First-principles data

Compound & Space group & Theory & Result \\
\hline
Ti6SnBi2 & P-62m & HISS & volume 19.3 Å³ per atom \\
CrTa₄ZrB₆ & No. 10 & HSE06 & density of states within about 0.4 eV of the Fermi level 0.195 states/eV per atom \\